## H-terminated Si₀.₅Ge₀.₅(100)-(2×1) (one H per dimer atom), reaction Ge-H* + PCl3 → Ge-Cl* + PHCl2, cell footprint 1.22 nm², gas pressure set to 10 Pa
transition-state theory on r2SCAN+rVV10 results
remark: this method missed its lab check on sticking probabilities; a lower path may exist; one random arrangement of the alloy
E_a(from adsorbed state, 250 °C) in the Arrhenius rate law: 1.17 eV
log10 of the frequency factor for reaction of the adsorbed molecule in s⁻¹ at 250 °C: 12.0
lg(k/s⁻¹) for the reaction starting from the adsorbed state, 250 °C: 0.7
log10 of the backward rate constant (s⁻¹) at 250 °C: -2.7
log10 of the reactive sticking probability at 250 °C: -13.0

## anatase-type TiO₂ containing 1 oxygen vacancy and 2 Ti-site Er for every 12 formula units, stress-free P1 structure, lowest-energy arrangement identified
DD-PBE0 on r2SCAN+rVV10 geometries results
remark: not checked against measurements; 4f levels left out
theoretical E_gap: 4.38 eV

## mono-H-terminated Si(111), one H per top-layer Si, etch step (*Si)3SiH + Cl2(g) → (*Si)3SiCl + HCl(g) (Cl2 replacing H), cell area 1.15 nm²
transition-state theory on HSE06-D3(BJ)//r2SCAN+rVV10 with a ωB97M-V cluster correction results
remark: r2SCAN+rVV10 missed its lab check on barriers; a lower path may exist
log10 of the rate in s⁻¹ at which a free site reacts over the barrier with the gas at 1 Torr, 25 °C: -7.8
log10 of the rate in s⁻¹ at which a free site reacts over the barrier with the gas at 1 Torr, 250 °C: -3.1
log10 of the rate in s⁻¹ at which a free site reacts over the barrier with the gas at 1 Torr, 600 °C: -0.5
log10 of the unimolecular rate constant in s⁻¹ at 25 °C, adsorbed state to transition state: 0.0
log10 of the unimolecular rate constant in s⁻¹ at 250 °C, adsorbed state to transition state: 5.5

## gaseous 2-C5F8, name: octafluoro-2-pentyne
B2GP-PLYP-D3(BJ)//ωB97X-D3(BJ) results
ionization energy without geometry relaxation: 12.56 eV
AIE: 11.77 eV
adiabatic electron affinity EA_ad: 1.00 eV

## phosphorus–rubidium neutral-atom pair in isolation, lowest electronic state found, head-on collision, vs. center-of-mass energy
scalar-relativistic Hartree-Fock results
remark: not checked against measurements
distance of closest approach at 1000 eV: 0.522 angstrom
distance of closest approach at 3000 eV: 0.3432 angstrom

## AlB2-type ZrB₂ (P6/mmm)
r2SCAN+rVV10//rev-vdW-DF2 results
remark: not checked against measurements
heat of formation: -1.09 eV atom⁻¹
observed: formation enthalpy = -78 kcal/mol (hexagonal)

## amorphous GeO2, reaction Ge-O + HF → Ge-F + H-O of one molecule with one Ge-O bond, at one 1.76 Å bond picked as typical, with the attacked Ge bonded to O at 1.74, O at 1.76, O at 1.76 and O at 1.77 Å, and the leaving O to 2 Ge at an angle of 126° to the bond, with the molecule beside it, before it reacts
r2SCAN+rVV10 results
remark: a learned potential made the glass
net charge on the attacked Ge by Bader partitioning: 2.48 e
Bader effective charge of the departing O atom: -1.25 e
Bader charge of the molecule-derived F: -0.80 e
Bader charge of the transferred hydrogen: 0.76 e

## nitrogen–mercury neutral-atom pair in isolation, lowest state found, a positive value means Hg is the positive end of the dipole
scalar-relativistic r2SCAN results
dipole moment at R = 0.5 Å: -3.21 D
dipole moment at R = 0.6 Å: -2.21 D
dipole moment at R = 0.7 Å: -1.95 D
dipole moment at R = 0.8 Å: -1.79 D
dipole moment at R = 0.9 Å: -1.38 D
dipole moment at R = 1 Å: -0.71 D

## arsenic–tantalum neutral-atom pair in isolation, collision treated classically, repulsive wall only, lowest state found, as a function of relative translational energy
scalar-relativistic Hartree-Fock results
remark: not checked against measurements
transport cross-section σ_tr at E = 100 eV: 4.76 Å²
transport cross-section σ_tr at E = 300 eV: 3.01 Å²
transport cross-section σ_tr at E = 1000 eV: 1.69 Å²
transport cross-section σ_tr at E = 3000 eV: 0.947 Å²

## NiGe₂ (Cmce), r2SCAN-optimized geometry, lattice parameters a > b > c
LAK results
ballistic conductance per unit area across the (001) plane: 0.610 ×10¹⁵ S/m²
ballistic conductance per unit area across the (100) plane: 0.399 ×10¹⁵ S/m²
ballistic conductance per unit area across the (010) plane: 0.614 ×10¹⁵ S/m²
ballistic conductance per unit area across the (110) plane: 0.601 ×10¹⁵ S/m²
ballistic conductance per unit area across the (101) plane: 0.604 ×10¹⁵ S/m²
ballistic conductance per unit area across the (011) plane: 0.645 ×10¹⁵ S/m²

## H₂PO₄⁻-mediated Si–N bond breaking in the Si(NH₂)₃-NH₂ cluster model of silicon nitride in water, with 3 extra explicit water molecules and 1 M etchant, via an associative route
ωB97M-V/C-PCM//B3LYP-D4 results
remark: this method missed its lab check
reactant-complex free energy at 25 °C, referenced to the free reactants: 16.8 kJ/mol
Gibbs free energy of the first transition state (Si-O bond formation) relative to the separated reactants at 25 °C: 47.0 kJ/mol
Gibbs free energy of the first intermediate (adduct) relative to the separated reactants at 25 °C: -3.7 kJ/mol
ΔG(separated reactants → adduct Int2) at 25 °C: -9.6 kJ/mol
ΔG‡(TS2) with respect to the separated reactants for Si–N bond scission at 25 °C: -7.5 kJ/mol
G_rel of the product complex (25 °C, reference: infinitely separated reactants): -66.6 kJ/mol

## Pca2₁ ZrO₂ with Y on 6.25% and Ta on 6.25% of the cation sites, (001) thin film under +2% biaxial strain, one quasirandom Zr₂₈Y₂Ta₂O₆₄ supercell
DFT-LDA results
remark: not checked against measurements
one third of the trace of the static dielectric tensor at fixed strain: 27.2
low-frequency dielectric constant along the growth direction at constant strain: 27.4
orientationally averaged ε_∞: 5.49
ε_11^S (static, a = long axis): 23.0
low-frequency dielectric constant along [010], clamped cell: 31.0
low-frequency dielectric constant along [001], the polar axis, at constant strain: 27.4

## bare (100) facet of CaO, reaction Ca* + SiCl4(g) → [1 Si in Ca's place, with 2 Cl adsorbed]* + CaCl2(g) at a top Ca atom (originally bonded to 5 O), cell area 1.37 nm²
RPBE//r2SCAN+rVV10 results
remark: not checked against measurements
ΔE_conv: -2.53 eV

## reaction Mo(C6H6)* → Mo(cyclo[CCHCHCHCHCH])* + H* on Mo(110)
optB88-vdW//rev-vdW-DF2 results
remark: this method puts whole depositions too far uphill
energy change of the surface reaction, each species adsorbed on its own: -0.37 eV

## CH₃ on unpassivated, bare Cu(111), molecularly adsorbed at 1.14 per nm²
vdW-DF2 results
remark: the same calculation in r2SCAN+rVV10 missed its lab check
E_ad (negative values indicate attraction to the surface): -1.13 eV

## LaPdTl (P6̄2m), structure optimized with r2SCAN
LAK results
product of bulk resistivity and electron mean free path for current along a, with constant mean free path: 26.9 ×10⁻¹⁶ Ω m²
ρλ along the c axis at constant λ: 12.1 ×10⁻¹⁶ Ω m²
resistivity times electron mean free path (same λ for all states, from the directional mean of the conductivity): 19.1 ×10⁻¹⁶ Ω m²